DFT results

La$_3$Pt$_2$Sn$_3$ (space group P$\bar{6}$2m, No. 189) was studied in r2SCAN, where its mean atomic volume equals 26.5 A^3/atom. lithium orthoantimonate (Li$_3$SbO$_4$) (space group P2/c, No. 13) was studied in AFQMC on cohesion (against r2SCAN), where its cohesive energy correction ΔE$_{coh}$ from AFQMC equals 0.03 eV atom⁻¹.